Computed values

Crystal	Case	Functional	Remark	Energy of segregation from the center of the slab (negative if exothermic) [eV per N]
a free-standing (-111) film of 6 cation layers cut from monoclinic (P21/c) Hf0.5Zr0.5O2	Hf and Zr in alternate planes, bare, doped with 1 N for O and 1 F for O per 44 Å² cell, dopants in the second cation layer	r2SCAN on r2SCAN+rVV10 geometries	the same calculation in r2SCAN+rVV10 missed its lab check	-0.150
free-standing TiO₂ in the rutile structure (P42/mnm, (110) slab, thickness = 6 cation layers)	2×1 cell, bare, doped with 1 N for O and 1 F for O per 38 Å² cell, dopants in the outermost cation layer	r2SCAN on r2SCAN+rVV10 geometries	the same calculation in r2SCAN+rVV10 missed its lab check	-0.398